Simulation summary

We ran transition-state theory on HSE06-D3(BJ)//r2SCAN+rVV10 on the reaction Co(CO)3(NO) → Co(CO)2(NO)* + CO (neutral ligand's displacement) on α-cristobalite SiO₂(101) surface with a single-silanol density of 4.9 nm⁻² (A = 1.63 nm² per surface cell) (remark: not checked against measurements; its electronic state is in doubt) and found that its log10 k (s⁻¹) for barrier crossing from the adsorbed state, 300 °C is 3.3 and its log10 k (s⁻¹) for barrier crossing from the adsorbed state, 400 °C is 4.9.